First-principles data

When atomic H adsorbed on Ru(0001) precovered with 1.3 (Cp) per nm² (1.59 nm² cell) is calculated with r²SCAN+rVV10//rev-vdW-DF2 (remark: the same calculation in rev-vdW-DF2 missed its lab check on clean surfaces), the formation energy referenced to gas-phase H$_{2}$ is -0.71 eV.